Computed values

* NbTeSe (R3m): r²SCAN+rVV10 (remark: the magnetic order is undecided) magnetic moment 0.3 μB per atom
* Zr4Ti3 (P63/m), (12-30) face: r2SCAN work function 3.7 eV
* LiGaO2 (Pna21), neutral O vacancy, O-rich: r2SCAN formation energy 4.6 eV
* HfTi3 (P63/mmc): r2SCAN elongation of the equilibrium shape 1.05, flatness of the equilibrium shape 1, share of the equilibrium shape on its main form of face 30.1 %, mean surface energy of the equilibrium shape 2.12 J/m², formation energy of a 5 nm particle 0.332 eV per atom, sphericity of the equilibrium shape 0.98
* Ni6Si2B (P-62m), (11-21) face: the study of adsorption in HSE06 (starting from r²SCAN's structures) adsorption energy of Cl by HSE06 -1.451 eV
* BaCN2 (I4/mcm), (112) surface: r2SCAN surface energy 0.5 J/m²
* Sc5HfN4 (C2/m), (11-2) face: r2SCAN surface energy 1.4 J/m²
* CaCu2O2 (I41/amd): HSE06 computed band gap 2.8 eV
* monoclinic Pt3Si, (110) face: RPBE adsorption energy of O by RPBE 0.95 eV, adsorption energy of C by RPBE 2.89 eV, adsorption energy of C less that of O by RPBE 1.94 eV
* BaCu2Te2 (Pnma): HSE06 with spin-orbit coupling where it matters, averaged at 300 K, over all directions mean hole mass in HSE06 0.44 mₑ
* Ni2BiTe (P-6m2): r²SCAN+rVV10 surface energy of the lowest termination of the easiest face 0.28 J/m², work function of the lowest termination of the easiest face 4.87 eV
* Y3BiO6 (R-3), point defect Hg_Bi: the study of a defect (r²SCAN, against HSE06's band edges) defect's formation energy in mid-gap, under the growth that favours it -0.64 eV
* CuPdTe4 (P2/m), (100) surface: r²SCAN+rVV10 surface energy 0.4 J/m²
* YSI (Pmmn): HSE06 computed least direct gap 3.46 eV, computed band gap with spin-orbit coupling 3.22 eV
* Ca2CdP2 (Cmc21): HSE06 with spin-orbit coupling where it matters, at 300 K density-of-states mass of the holes in HSE06 0.62 mₑ
* Mn5Ga3 (P4/mmm), (100) face: r2SCAN surface energy 1.4 J/m²